Computed values

Calculations on the Mg–Ca complex (MgGa–CaGa) in hexagonal gallium nitride (charge 0, spin 1, about C1 symmetry, nucleus: Ga with 4 N at 1.93 to 1.94 Å, 1.93 Å from the atom with the most spin) with r²SCAN on HSE06 geometries (remark: the isotropic part lacks core polarization; in a test radical the isotropic part was over 25% off the all-electron value) yield an isotropic hyperfine parameter a(⁶⁹Ga) of -49.7 MHz and a ⁶⁹Ga anisotropic hyperfine parameter b (A∥ = a + 2b) of 0.96 MHz.
With r²SCAN on HSE06 geometries, we obtain for Ir on the Ga site (IrGa) in zinc blende gallium arsenide in F-43m, cubic (charge 0, spin 1, about Cs symmetry, nucleus: Ga with 4 As at 2.45 Å, 4.05 Å from the atom with the most spin, mean of 2 alike) (remark: the ground state is unsure; the isotropic part lacks core polarization; in a test radical the isotropic part was over 25% off the all-electron value) an isotropic hyperfine parameter a(⁶⁹Ga) of 52.5 MHz and a ⁶⁹Ga anisotropic hyperfine parameter b (A∥ = a + 2b) of 3.62 MHz.
Calculations on Li on Ga's site next to Sn on Ga's site in β-Ga2O3 in C2/m (charge 0, spin 1/2, on the Ga site with 6 O at a mean 2.00 Å and the Ga site with 6 O at a mean 2.00 Å, about C1 symmetry, nucleus: Ga with 6 O at 1.93 to 2.05 Å, 2.05 Å from the atom with the most spin) with PBEsol on HSE06 geometries (remark: the isotropic part lacks core polarization) yield an isotropic hyperfine parameter a(⁶⁹Ga) of -46.4 MHz and a ⁶⁹Ga anisotropic hyperfine parameter b (A∥ = a + 2b) of -0.53 MHz.
With r²SCAN on HSE06 geometries, we obtain for the vacancy–N complex (VP–NP) in zinc blende gallium phosphide in F-43m, cubic (charge 0, spin 1/2, about C1 symmetry, nucleus: Ga with 1 N at 2.06 Å and 2 P at 2.44 to 2.45 Å, with the most spin) (remark: this charge is never the stable one; the isotropic part lacks core polarization; in a test radical the isotropic part was over 25% off the all-electron value) an isotropic hyperfine parameter a(⁶⁹Ga) of 2236 MHz and a ⁶⁹Ga anisotropic hyperfine parameter b (A∥ = a + 2b) of 69.3 MHz.
With HSE06, we obtain for the Ga–Ga complex (GaZr–GaZr) in monoclinic zirconia (charge -1, spin 1/2, about C1 symmetry, nucleus: Ga with 4 O at 1.91 to 1.94 Å, part of the defect, 2.61 Å from the atom with the most spin) (remark: this charge is never the stable one; the isotropic part lacks core polarization) an isotropic hyperfine parameter a(⁶⁹Ga) of -46.7 MHz and a ⁶⁹Ga anisotropic hyperfine parameter b (A∥ = a + 2b) of -1.01 MHz.